DD-PBE0 on r2SCAN geometries predicts that an Cu atom dissolved interstitially in amorphous Na2Si2O5 (q = +1, EF = Eg/2 above the VBM, average of the lowest-energy sites of all cells) (remark: not checked against measurements; a learned potential made the glass) has a solution energy relative to a free Cu atom of -2.83 eV.

r2SCAN+rVV10//rev-vdW-DF2 predicts that bond cleavage in MoO2N* yielding MoON* and O* on the Mo/N-terminated (001) facet of β-phase Mo2N (remark: the same calculation in rev-vdW-DF2 missed its lab check) has an energy barrier for the surface reaction from the adsorbed initial state of 1.19 eV.